Computed values

- wurtzite AlAs (P63mc): HSE06 formation energy per atom -0.61 eV atom⁻¹ [observed: AlAs (F-43m): formation enthalpy = -29 kcal/mol]
- Sr16BeCr7W8O48 (I4/m): r2SCAN+U formation energy per atom -2.79 eV atom⁻¹
- lithium tantalum oxide LiTaO2 (P63/mmc): r²SCAN formation energy per atom -2.59 eV atom⁻¹
- Cd10P2O4S9F4 (I-4): r2SCAN+rVV10 formation energy per atom -1.40 eV atom⁻¹
- CsRbGdLuO4 (Pmma): r2SCAN+rVV10 formation energy per atom -2.94 eV atom⁻¹
- Bi3CuGe5MoO18 (P1): r2SCANh formation energy per atom -1.56 eV atom⁻¹
- Mg16Sb8N23Cl (P1): r2SCANh formation energy per atom -0.52 eV atom⁻¹
- titanium technetium oxide Ti7TcO16 (C2/c): r²SCAN formation energy per atom -3.10 eV atom⁻¹